Calculated properties

compound & space group & theory & in-plane ρλ product [10⁻¹⁶ Ω m²] & c-axis resistivity–mean free path product [10⁻¹⁶ Ω m²] & Poisson's ratio (Voigt–Reuss–Hill average) & v$_L$ (polycrystal) [km/s] & transverse wave speed c$_T$ in a polycrystalline solid [km/s] & Debye characteristic temperature from elastic data [K] \\
\hline
LaOY$_2$Zr & P4/mmm, no. 123 & DFT-PBEsol & 16.05 & 12.10 & 0.256 & 4.715 & 2.702 & 315.4 \\